Simulation summary

At the r²SCAN level, the (11-20) hexagonal Ru2Co surface (space group P-6m2) (5.3 Å thick film) (remark: doubtful) shows a WF of 4.40 eV.
According to HSE, the (001) surface of ScNi4As2 (space group P42/mnm) (7.4 Å film) has a WF of 4.63 eV.
According to LDA, the (100) orthorhombic CoSi surface (space group Pnma) (10.6 Å thick film) has a WF of 5.13 eV. Experiment gives CoSi (P213) a work function of 4.87 eV (polycrystal).
According to vdW-DF-C09, the (100) tetragonal Pt2ZnGa2 surface (space group P4/mbm) (13.9 Å thick film) has a WF of 4.84 eV.
According to r²SCAN, the (11-20) rhombohedral Co3Pd3Ni surface (space group R3m) (3.9 Å thick film) has a WF of 4.49 eV.
At the OFR2 level, the (10-10) hexagonal ReO3 surface (space group P6/mmm) (15.4 Å thick film) shows a WF of 6.44 eV. Measurements on ReO3 (Pm-3m) find a work function of 6.75 eV (film, polycrystalline).
According to GGA-PBEsol, a (11-20)-oriented film of PdSnSe2 (film thickness ~8 Å, plane indexed on the ordered lattice) has a WF of 4.54 eV.
At the vdW-DF3-opt1 level, a substitutional As impurity at the Se site (As_Se) in a sheet of HfSe2 (sublattice concentration 1/32) (remark: doubtful) shows a WF of 5.92 eV.
According to LDA, the (101) tetragonal HfTi2Al4 surface (space group I4/mmm) (8.3 Å thick film) has a WF of 4.55 eV.
According to BEEF-vdW, the (110) surface of IrNi4Zn5 (space group P4/mmm) (6.2 Å film) has a WF of 4.99 eV.
According to SG4, the (10-10) rhombohedral La4AsTe3 surface (space group R-3m) (3.8 Å thick film) has a WF of 2.93 eV.
At the r2SCAN+SOC level, the (110) surface of LaYPt2 (space group Amm2) (10.2 Å film) shows a WF of 3.07 eV.
According to HSE, the (100) orthorhombic Ta3Pd surface (space group Cmmm) (5.2 Å thick film) has a WF of 3.80 eV.
According to HSE, the (100) tetragonal LaZrSi surface (space group P4/nmm) (8.5 Å thick film) has a WF of 2.93 eV.
According to GGA-PBEsol, the (100) monoclinic Nb3Rh7 surface (space group C2/m) (13.7 Å thick film) has a WF of 4.10 eV.
At the HSE level, the (001) orthorhombic Ag2ZnF5 surface (space group Cmcm) (10.6 Å thick film) shows a WF of 7.52 eV.
At the BLYP level, a (100)-oriented film of LaPdAuGe2 (film thickness ~9 Å, plane indexed on the ordered lattice) shows a WF of 3.49 eV.
According to GGA-PBEsol, the (110) tetragonal Ti2CrZn surface (space group P4/mmm) (4.3 Å thick film) has a WF of 4.25 eV.
At the r2SCAN+SOC level, the (100) surface of Hf2IrSi2 (space group P4/mbm) (9.3 Å film) shows a WF of 4.01 eV.
At the GGA-PBEsol level, the (010) orthorhombic Sc3Cu surface (space group Pnma) (8.7 Å thick film) shows a WF of 3.20 eV.
At the WC level, the (110) tetragonal Nb2Rh2InSb surface (space group I-42d) (6.5 Å thick film) shows a WF of 4.01 eV.
At the GGA-PBEsol level, the (101) tetragonal La2SbO2 surface (space group I4/mmm) (11.5 Å thick film) (remark: doubtful: the cells may differ in a second way, such as a distortion that only some of them made, so their differences needn't come from the stated change) shows a WF of 2.01 eV.
According to HSE12s, the (110) tetragonal RhPt surface (space group I41/amd) (6.8 Å thick film) has a WF of 4.77 eV.
At the GGA-PBEsol level, the (110) tetragonal CoNiCu3Al5 surface (space group P4mm) (8.2 Å thick film) shows a WF of 4.72 eV.
According to HSE06+D3(BJ), a two-dimensional (2D) nanosheet of orthorhombic MoReSe4 (space group Pmmn) (4-layer) has a WF of 4.33 eV.
According to HSE12s, the (110) half-Heusler TaIrGe surface (6.3 Å thick film) has a WF of 4.47 eV.
At the BEEF-vdW level, a (11-20)-oriented film of Ba3Au (thickness ≈ 14 Å, Ag substituted for the outermost Au) shows a WF of 2.67 eV.
According to GGA-PBEsol, the (001) surface of IrCo (space group I41/amd) (5.6 Å film) has a WF of 5.37 eV.
At the HSE level, the (11-20) hexagonal V4ZnAlC2 surface (space group P-6m2) (7.2 Å thick film) shows a WF of 3.64 eV.
According to vdW-DF3-opt1, the (010) orthorhombic NbRu2NiAl2 surface (space group Amm2) (6.3 Å thick film) has a WF of 4.75 eV.
According to r2SCAN+SOC, the (010) orthorhombic TaSn2 surface (space group Fddd) (9.8 Å thick film) has a WF of 4.03 eV.
At the GGA-PBEsol level, the (110) orthorhombic Ti5Nb surface (space group Amm2) (7.8 Å thick film) shows a WF of 3.68 eV.